Task: estimate the r2SCAN+SOC result for a vanadium-for-niobium substitution in NbGe2 (space group P3212) (on 1 of 9 sublattice sites).
Answer: density of states within about 0.4 eV of the Fermi level 0.350 states/eV per atom

Q: What does DFT-PBEsol give for Ag substituting for Fe (next to 8 Fe) in Fe9PtNi2 (space group P4/mmm) (1 in 18)?
A: The substitution energy is 1.23 eV.

Q: What does DFT-PBEsol give for a (100)-oriented slab of Rb2CdF2Cl2 (thickness ≈ 9 Å, indices referred to the ordered cell, Cu substituted for the outermost Cd) (remark: doubtful)?
A: The work function is 5.26 eV.

Task: estimate the hybrid DFT (HSE06) result for a neutral V_Al center (site 3 of 6) in GaAl6P6As (space group R3m) (calculated in a cell of 42 atoms).
Answer: theoretical widest gap near the Fermi level 0.770 eV, theoretical gap between filled and empty levels 0.331 eV, net spin moment of the cell 3 μB and largest spin moment on one atom 0.411 μB

Q: What does DFT (r2SCAN) give for Ti5Nb4 (space group Fmmm)?
A: The volume is 17.5 Å³/atom.

Q: What does DFT (r2SCAN) give for the (10-10) face of SrMgAu2Ga2 (space group P-3m1) (t_film = 7.7 Å) (remark: doubtful)?
A: The density of states within about 0.2 eV of the Fermi level is 0.537 states/eV per atom.

Task: estimate the DFT (r2SCAN) result for a (001)-oriented slab of HfIn2 (roughly 13 angstroms thick).
Answer: density of states within about 0.2 eV of the Fermi level 0.377 states/eV per atom

Q: What does DFT (r2SCAN) give for the (0001) surface of Pt3Sn (space group P63/mmc) (4.6 Å film)?
A: The mean distance to the nearest neighbour is 2.780 Å, the distance between the film's outermost nuclei is 2.588 Å and the shortest distance between two atoms is 2.752 Å.